Computed values

gaseous B(vinyl)3 (name: trivinylborane) was studied in G0W0@ωB97X-D3(BJ)//ωB97X-D3(BJ) (remark: not checked against measurements), where its binding energy of occupied level 11 (counted from the highest, with levels of like energy grouped) equals 24.0 eV and its binding energy of occupied level 12 (counted from the highest, with levels of like energy grouped) equals 24.5 eV. gaseous SeEt2 (name: diethylselenium) was studied in G0W0@ωB97X-D3(BJ)//ωB97X-D3(BJ) (remark: not checked against measurements), where its binding energy of occupied level 11 (counted from the highest, with levels of like energy grouped) equals 20.7 eV, its binding energy of occupied level 12 (counted from the highest, with levels of like energy grouped) equals 22.0 eV, its binding energy of occupied level 13 (counted from the highest, with levels of like energy grouped) equals 24.3 eV and its binding energy of occupied level 14 (counted from the highest, with levels of like energy grouped) equals 25.1 eV. gaseous SiH2(OMe2) (name: (dimethyl ether)dihydridosilicon) was studied in G0W0@ωB97X-D3(BJ)//ωB97X-D3(BJ) (remark: not checked against measurements), where its binding energy of occupied level 11 (counted from the highest, with levels of like energy grouped) equals 22.7 eV, its binding energy of occupied level 12 (counted from the highest, with levels of like energy grouped) equals 24.8 eV and its binding energy of occupied level 13 (counted from the highest, with levels of like energy grouped) equals 33.7 eV.